Calculated properties

Formula	Symmetry	Functional	Result	experiment
Mg1 Np2 Rb2 S6	C2/m	r2SCAN+rVV10	me* along b 3.4 m_e; me* along a 9.7 m_e	-
Al1 In5	Cm	DFT (r2SCAN)	partial DOS of In 5s states at EF per eV and In atom 0.12; partial DOS of In 5p states at EF per eV and In atom 0.30; partial DOS of Al 3p states at EF per eV and Al atom 0.31	-
Au4 Mg2 Sn1 Y1	R3̄m	DFT (r2SCAN)	ΔEf -0.57 eV atom⁻¹	-
Ba3 Mo1 O9 Ta2	P3̄m1	r2SCAN+U	mean Ba Bader volume 21.4 Å3; mean Ta Bader volume 9.4 Å3; mean Mo Bader volume 12.0 Å3; mean O Bader volume 12.6 Å3	-
MnCoGa2	I4/mmm	DFT (r2SCAN)	second-order elastic constant C11 224 GPa; second-order elastic constant C12 86.6 GPa; second-order elastic constant C13 95.7 GPa; second-order elastic constant C33 169 GPa; second-order elastic constant C44 84.5 GPa; second-order elastic constant C66 90.8 GPa	-
Cr2 Hg1 Se4	Fd3̄m	hybrid DFT (HSE06)	calculated electronic band gap 0.45 eV	band gap 0.44 eV (spinel, 78 K, optical measurements)
In6 La1 Ni6	Immm	DFT (r2SCAN)	main component Vzz of the EFG tensor at La -5.61 ×10²¹ V/m²; La-site field-gradient asymmetry parameter 0.59; La quadrupolar coupling magnitude 27.9 MHz; position of the highest-frequency peak in the lanthanum NQR spectrum 5.77 MHz	-
Sc8SiSe4S3	R-3m	DFT (r2SCAN)	shear modulus 56.6 GPa; tensile modulus 141 GPa; Poisson's ratio σ 0.24; ρ 4.28 g/cm³; hydrostatic bulk modulus 91.3 GPa; elastic anisotropy (universal index) 0.72	-